MgBe2SeS2 (space group Cc, No. 9) was studied in r²SCAN+D4 (remark: doubtful: it includes the strain energy of another functional's geometry), where its ΔE_mix vs. Cc MgBe2Se3 and Cc MgBe2S3 equals 3.498 meV atom⁻¹.